Simulation summary

With HSE06 ΔSCF on r2SCAN+rVV10 geometries, we obtain for a surface Al atom (bonded to 3 N, and to O of the adsorbate; 1.9 Å below the adsorbate-free surface's top heavy atom) beside reacted CO2 (turned into CH2NO2 (with NH2 from the slab, on Al)) on AlN(0001) with three NH₂ and one NH₃ per four outermost Al atoms, one on each (coverage 1.00 per nm²) (remark: its lab check passed, but had no case like this; the slab has an unscreened polarization field; the slab's own field lowers the top's lines by roughly 0.55 eV against the substrate's; other products may be lower) an Al 2p3/2 CLS relative to the substrate component of 0.21 eV. Calculations on an Al atom (in C2H6Al; bonded to 2 C, and to 2 O of the surface) of the adsorbed product of the step AlMe3 → AlMe2* + Me* on bare wurtzite ZnO(10-10) (coverage 0.75 per nm²) with PBEsol ΔSCF on r2SCAN+rVV10 geometries (remark: not checked against measurements; the product may have lower forms) yield an Al 2p3/2 XPS binding energy relative to that of Al with 3 C neighbours in trimethylaluminium vapour of -0.84 eV.